We ran BEEF-vdW on triclinic Ir4Pt6Ni2CuAu3 in P1 (under 3 GPa) and found that its volume per atom is 15.1 Å³/atom.